Task: estimate the r2SCAN with semicore states result for an O atom (bonded to 1 In, 1 Ga and 2 Zn at 1.93 to 2.19 Å) in non-crystalline InGaZnO4 formed by cooling at 270 kelvin per picosecond (defect-free, quenched sample 1) (remark: such values missed their lab check; a learned potential made the glass).
Answer: nuclear quadrupole coupling constant C_Q of ¹⁷O 1.28 MHz